Computed values

Crystal	Space group	Theory	Field gradient Vzz (Pb) [×10²¹ V/m²]	Field gradient's asymmetry (Pb)
potassium lead cerium selenide (K₃Pb₂CeSe₆)	C2/m	r2SCAN+rVV10	0.29	0.43